Crystal, Theory, Remark, Result
a-Ge23Te66Se11, r2SCAN+rVV10, a learned potential made the glass; this method failed its lab check; its conductivities tend to be low, thermal conductivity at 600 K from Allen-Feldman theory 0.126 W m-1 K-1
amorphous 61La2O3-39Al2O3 (mol%), r2SCAN+rVV10, a learned potential made the glass; this method failed its lab check; its conductivities tend to be low, thermal conductivity at 600 K from Allen-Feldman theory 0.854 W m-1 K-1
amorphous 65.6SiO2-31.8GeO2-2.6P2O5 (mol%), r2SCAN+rVV10, a learned potential made the glass; the cells have voids; this method failed its lab check; its conductivities tend to be low, thermal conductivity at 600 K from Allen-Feldman theory 0.865 W m-1 K-1
amorphous 51.4HfO2-21.5La2O3-17.4Al2O3-9.7BaO (mol%), r2SCAN+rVV10, a learned potential made the glass; this method failed its lab check; its conductivities tend to be low, thermal conductivity at 600 K from Allen-Feldman theory 0.837 W m-1 K-1
amorphous 80.2HfO2-19.8Sc2O3 (mol%), r2SCAN+rVV10, a learned potential made the glass; this method failed its lab check; its conductivities tend to be low, thermal conductivity at 600 K from Allen-Feldman theory 1.03 W m-1 K-1
amorphous 69.5La2O3-30.5ZrO2 (mol%), r2SCAN+rVV10, a learned potential made the glass; this method failed its lab check; its conductivities tend to be low, thermal conductivity at 100 K from Allen-Feldman theory 0.439 W m-1 K-1; thermal conductivity at 150 K from Allen-Feldman theory 0.576 W m-1 K-1; thermal conductivity at 200 K from Allen-Feldman theory 0.664 W m-1 K-1; thermal conductivity at 250 K from Allen-Feldman theory 0.719 W m-1 K-1; thermal conductivity at 400 K from Allen-Feldman theory 0.798 W m-1 K-1; thermal conductivity at 500 K from Allen-Feldman theory 0.819 W m-1 K-1
amorphous 71TiO2-29Bi2O3 (mol%), r2SCAN+rVV10, a learned potential made the glass; this method failed its lab check; its conductivities tend to be low, thermal conductivity at 600 K from Allen-Feldman theory 0.884 W m-1 K-1
amorphous 49.5Al2O3-37.4B2O3-13.1SiO2 (mol%), r2SCAN+rVV10, a learned potential made the glass; this method failed its lab check; its conductivities tend to be low, thermal conductivity at 600 K from Allen-Feldman theory 1.18 W m-1 K-1
amorphous 33.3Al2O3-42.7SrO-24TiO2 (mol%), r2SCAN+rVV10, a learned potential made the glass; this method failed its lab check; its conductivities tend to be low, thermal conductivity at 100 K from Allen-Feldman theory 0.428 W m-1 K-1; thermal conductivity at 150 K from Allen-Feldman theory 0.586 W m-1 K-1; thermal conductivity at 200 K from Allen-Feldman theory 0.696 W m-1 K-1; thermal conductivity at 250 K from Allen-Feldman theory 0.774 W m-1 K-1; thermal conductivity at 400 K from Allen-Feldman theory 0.905 W m-1 K-1; thermal conductivity at 500 K from Allen-Feldman theory 0.948 W m-1 K-1
amorphous 56.2La2O3-43.8SrO (mol%), r2SCAN+rVV10, a learned potential made the glass; this method failed its lab check; its conductivities tend to be low, thermal conductivity at 100 K from Allen-Feldman theory 0.443 W m-1 K-1; thermal conductivity at 150 K from Allen-Feldman theory 0.560 W m-1 K-1; thermal conductivity at 200 K from Allen-Feldman theory 0.629 W m-1 K-1; thermal conductivity at 250 K from Allen-Feldman theory 0.671 W m-1 K-1; thermal conductivity at 400 K from Allen-Feldman theory 0.728 W m-1 K-1; thermal conductivity at 500 K from Allen-Feldman theory 0.743 W m-1 K-1
a-Sb42As19Se39, r2SCAN+rVV10, a learned potential made the glass; this method failed its lab check; its conductivities tend to be low, thermal conductivity at 100 K from Allen-Feldman theory 0.153 W m-1 K-1; thermal conductivity at 150 K from Allen-Feldman theory 0.163 W m-1 K-1; thermal conductivity at 200 K from Allen-Feldman theory 0.166 W m-1 K-1; thermal conductivity at 250 K from Allen-Feldman theory 0.168 W m-1 K-1; thermal conductivity at 400 K from Allen-Feldman theory 0.170 W m-1 K-1; thermal conductivity at 500 K from Allen-Feldman theory 0.171 W m-1 K-1
a-Si75C5H20 (mass density 2.280 g cm⁻³), r2SCAN+rVV10, a learned potential made the glass; the alloy has partly unmixed; this method failed its lab check; its conductivities tend to be low, thermal conductivity at 600 K from Allen-Feldman theory 0.682 W m-1 K-1